{"formula": "EtOH adsorbed on bare β-Mo2N(001)", "case": "molecular adsorption, coverage 0.69 nm⁻²", "xc": "vdW-DF2", "remark": "the surface is metastable, as it has a lower form", "min. d(O–Mo), adsorbate O to surface Mo [Å]": 2.32}
{"formula": "Mo(CO)6/(2×1)-O/Mo(110) with half a monolayer of threefold-site O", "case": "molecular adsorption, coverage 0.89 nm⁻²", "xc": "r2SCAN+rVV10", "remark": "at best metastable, as a reacted form is lower in r2SCAN+rVV10", "min. d(O–Mo), adsorbate O to surface Mo [Å]": 2.20, "min. d(C–Mo), adsorbate C to surface Mo [Å]": 2.02, "largest change in Mo-C bond length on adsorption [Å]": 0.251, "largest change in C-O bond length on adsorption [Å]": 0.149}